First-principles data

When a defect pair of a substitutional sulfur dopant and oxygen in an interstitial position in Ge (at the measured lattice, charge +1, Cs symmetry, local vibrational mode: the 3rd highest of 3) is calculated with DFT-r2SCAN (remark: the cell may be too small), the share of the mode's kinetic energy (on the defect's S) is 0.75, the share of the mode's kinetic energy (on a Ge 2.36 Å from the defect's S) is 0.10, the share of the mode's kinetic energy (on a Ge 1.76 Å from the defect's O) is 0.03, the share of the mode's kinetic energy (on a Ge 1.80 Å from the defect's O) is 0.02 and the angle of the motion from a ⟨110⟩ direction (for the defect's S) is 6 degrees.